First-principles data

Within r2SCAN, chlorine in an interstitial position in tetragonal lead(II) titanate (space group P4mm) (remark: the guest may have taken a host atom's site; this charge state isn't settled) is found to have a nearest-neighbour Cl–Ti distance, charge state +3 of 2.46 Å. Within r2SCAN on HSE06 geometries, a defect pair of a zinc vacancy and zinc-site lithium in ZnO (zinc monoxide) (charge -1, spin 1, about C1 symmetry, nucleus: Zn with 4 O at 1.90 to 2.02 Å, 3.92 Å from the atom with the most spin) is found to have a ⁶⁷Zn quadrupolar coupling constant CQ of 17.9 MHz and a net unpaired spin inside the atomic Voronoi polyhedron of 0.011 electrons. An In atom (with a share of the trapped electrons; neighbours O at 2.11, 2.21, 2.27 and 2.59 Å; H at 2.08 Å; nearest metal In at 2.84 Å; 1.55 Å from the defect) at an O vacancy holding one H (charge -1; as H on metal; the missing O was bonded to 2 In and 1 Zn; nearest metals In at 1.5 Å, In at 1.8 Å, Zn at 2.1 Å, Ga at 3.3 Å and Zn at 3.5 Å) in reduced-density amorphous InGaZnO4 (ρ = 5.24 g cm⁻³) was studied in HSE06 ΔSCF on r2SCAN geometries (remark: not checked against measurements; a learned potential made the glass; it may ionize in a larger cell; metals trap two of the electrons, and in HSE06 such forms are almost never as stable as charge +1; without the cell's charged background, about 0.2 eV higher per unit of positive charge), where its In 3d core-level binding energy shift relative to the In average in the defect-free film equals -0.29 eV. NbN (space group Fm-3m) (in tension along [211], other stresses relaxed) was studied in RPBE (remark: in r2SCAN the structure is unstable, or nearly so, even before it's strained), where its tensile Cauchy stress σ at a strain of 15% equals 23.9 GPa, its tensile Cauchy stress σ at a strain of 17.5% equals 28.0 GPa, its tensile Cauchy stress σ at a strain of 20% equals 31.3 GPa, its tensile Cauchy stress σ at a strain of 22.5% equals 33.1 GPa, its tensile Cauchy stress σ at a strain of 25% equals 32.6 GPa and its tensile Cauchy stress σ at a strain of 27.5% equals 28.5 GPa. Within r2SCAN, B on Ga's site at the As core of the perfect 60° dislocation in GaAs (gallium monoarsenide) (space group F-43m) (Burgers vector 1/2⟨110⟩, line along ⟨110⟩, glide plane (111), core structure: glide set, with a 5/7 ring and a single period, one defect per 16.0 Å of line) (remark: this method missed its lab check in Si) is found to have a dislocation binding energy of the defect with charge 0, positive if attractive of 0.62 eV. Within r2SCAN + Kubo-Greenwood on PBEsol geometries, a random distribution of Ge on the Al sublattice of RuAl (ruthenium monoaluminide) (space group Pm-3m) (25.0 per 100 lattice sites, or 50% of the Al sites, atoms at rest, averaged over directions) is found to have a residual resistivity ρ0 of 7.3 μΩ-cm and a specific residual resistivity of the defects ρ0/c of 0.29 μΩ cm per % of sites. The reaction O(surface) + Br2(g) → 2 Br(surface) + 1/2 O2(g) on initially bare rutile SnO2(110), after replacing 2.3 O per nm² by 2 Br each (1.29 nm² cell) was studied in r2SCAN+rVV10 (remark: not checked against measurements; sensitive to the slab's thickness), where its mean energy change of the reaction on going from zero to this coverage equals -1.05 eV. Within r2SCAN+rVV10//rev-vdW-DF2, OH on F/Mo(321) at an F precoverage of 10.8 atoms/nm² (1.11 nm² cell) (remark: the same calculation in rev-vdW-DF2 missed its lab check on clean surfaces) is found to have a ΔE_form (ref. H2O(g) and H2(g)) of -1.16 eV and a shift in adsorption energy vs. the clean surface (positive if weaker) of 0.83 eV.